First-principles data

melt-quenched amorphous Sb0.19Se0.38S0.43
functional: r²SCAN+rVV10
remark: a learned potential made the glass; this method failed its lab check; its conductivities tend to be low
κAF(300 K): 0.141 W/mK
300 K thermal diffusivity: 0.106 mm²/s